DFT results

Task: estimate the HSE result for the Zn_{Al}-Ca_{Al} complex in AlN (charge 0, spin 1, about C1 symmetry, nucleus: Zn with 4 N at 1.98 to 2.04 Å, part of the defect, 3.96 Å from the atom with the most spin) (remark: the isotropic part lacks core polarization).
Answer: ⁶⁷Zn principal hyperfine coupling constant (smallest in magnitude) -10.1 MHz, zinc-67 hyperfine interaction along the principal axis of intermediate coupling strength -15.5 MHz and principal component of A(⁶⁷Zn) with the largest absolute value -16.7 MHz